| Crystal | Space group | System | Method | Result | experimental value |
|---|---|---|---|---|---|
| AgAlSiS4 | I-4 | - | DFT-r2SCAN | cell length a 5.719 Å; lattice parameter c 9.432 Å | - |
| CaHfSiO5 | No. 15 | - | MACE-MPA-0 (machine-learned potential) | formation energy -3.39 eV atom⁻¹ | - |
| Ti2InN | No. 194 | (10-10) surface, 7.9 Å film | DFT-HSE06 | computed Eg 0.00 eV | bulk Ti2InN (Cr2AlC type, P63/mmc): band gap = 0 eV (a metal, no gap) |
| WGe2 | No. 139 | substitutional Ru on the W site (RuW), 1 in 9 | MACE-MPA-0 (machine-learned potential) | substitution energy -0.20 eV | - |